Crystal, Space group, System, Method, Result
Y2IrSn2, C2/m, 193Ir Mössbauer spectrum, DFT-r2SCAN, QS(Ir) 2.28 mm/s; iridium electric field gradient (Vzz) 13.7 ×10²¹ V/m²; EFG asymmetry parameter η at the Ir site 0.70
monoclinic La6Ir2AuTe3, "C2/m, No. 12", 197Au nuclear gamma resonance (NGR) spectrum, r²SCAN+rVV10, QS(Au) 0.69 mm/s; gold electric field gradient (Vzz) 6.18 ×10²¹ V/m²; EFG asymmetry parameter η at the Au site 0.55
monoclinic Sr2ScIrO6, "C2/m, No. 12", 193Ir nuclear gamma resonance (NGR) spectrum, DFT-r2SCAN, QS(Ir) -0.25 mm/s; iridium electric field gradient (Vzz) -1.50 ×10²¹ V/m²; EFG asymmetry parameter η at the Ir site 0.62
tetragonal La2RhIrAs2O2, "P-4m2, No. 115", 193Ir nuclear gamma resonance (NGR) spectrum, DFT-r2SCAN, QS(Ir) 0.34 mm/s; iridium electric field gradient (Vzz) 2.20 ×10²¹ V/m²; EFG asymmetry parameter η at the Ir site 0.00
monoclinic AuBi3, "P21/m, No. 11", 197Au nuclear gamma resonance (NGR) spectrum, r²SCAN+rVV10, QS(Au) 0.58 mm/s; gold electric field gradient (Vzz) 5.24 ×10²¹ V/m²; EFG asymmetry parameter η at the Au site 0.52
monoclinic Ba4IrAg, "C2/c, No. 15", 193Ir nuclear gamma resonance (NGR) spectrum, DFT-r2SCAN, QS(Ir) 0.99 mm/s; iridium electric field gradient (Vzz) 6.27 ×10²¹ V/m²; EFG asymmetry parameter η at the Ir site 0.41
orthorhombic V6AuSn, "Amm2, No. 38", 197Au nuclear gamma resonance (NGR) spectrum, DFT-r2SCAN, QS(Au) -0.16 mm/s; gold electric field gradient (Vzz) -1.55 ×10²¹ V/m²; EFG asymmetry parameter η at the Au site 0.05
orthorhombic ZrIrCu, "Cmcm, No. 63", 193Ir nuclear gamma resonance (NGR) spectrum, DFT-r2SCAN, QS(Ir) -1.50 mm/s; iridium electric field gradient (Vzz) -9.73 ×10²¹ V/m²; EFG asymmetry parameter η at the Ir site 0.08
monoclinic NiAuZn4, "C2/m, No. 12", 197Au nuclear gamma resonance (NGR) spectrum, DFT-r2SCAN, QS(Au) 1.46 mm/s; gold electric field gradient (Vzz) 12.0 ×10²¹ V/m²; EFG asymmetry parameter η at the Au site 0.95
tetragonal Th2Au, "I4/mcm, No. 140", 197Au nuclear gamma resonance (NGR) spectrum, DFT-r2SCAN, QS(Au) 0.65 mm/s; gold electric field gradient (Vzz) 6.17 ×10²¹ V/m²; EFG asymmetry parameter η at the Au site 0.00
tetragonal Cr2Pt9Au, "P4/mmm, No. 123", 197Au nuclear gamma resonance (NGR) spectrum, DFT-r2SCAN, QS(Au) 0.48 mm/s; gold electric field gradient (Vzz) 4.56 ×10²¹ V/m²; EFG asymmetry parameter η at the Au site 0.00
cubic TaNiIrZn, "F-43m, No. 216", 193Ir nuclear gamma resonance (NGR) spectrum, DFT-r2SCAN, QS(Ir) 0.15 mm/s; iridium electric field gradient (Vzz) 0.98 ×10²¹ V/m²; EFG asymmetry parameter η at the Ir site 0.00
rhombohedral YAuAl4Si2, "R-3m, No. 166", 197Au nuclear gamma resonance (NGR) spectrum, DFT-r2SCAN, QS(Au) 0.81 mm/s; gold electric field gradient (Vzz) 7.64 ×10²¹ V/m²; EFG asymmetry parameter η at the Au site 0.00
tetragonal Zr5Ru4Au, "P4/mmm, No. 123", 197Au nuclear gamma resonance (NGR) spectrum, DFT-r2SCAN, QS(Au) 0.24 mm/s; gold electric field gradient (Vzz) 2.24 ×10²¹ V/m²; EFG asymmetry parameter η at the Au site 0.00
rhombohedral V6Au, "R-3, No. 148", 197Au nuclear gamma resonance (NGR) spectrum, DFT-r2SCAN, QS(Au) 0.40 mm/s; gold electric field gradient (Vzz) 3.73 ×10²¹ V/m²; EFG asymmetry parameter η at the Au site 0.00
monoclinic La2IrAgAl, "P21/m, No. 11", 193Ir nuclear gamma resonance (NGR) spectrum, DFT-r2SCAN, QS(Ir) -5.16 mm/s; iridium electric field gradient (Vzz) -30.1 ×10²¹ V/m²; EFG asymmetry parameter η at the Ir site 0.84